With HSE, we obtain for the (11-20) surface of Mn4AlSnC2 (space group P-6m2) (5.9 Å film) (remark: not the ground state) a magnetic moment of 1.46 μB per atom.